* Fe5Ni (P4/mmm), -3% uniaxial strain along [001]: PET-OMat-S (machine-learned potential) (remark: not the ground state; without LO-TO splitting) highest Γ-point phonon frequency 284 cm-1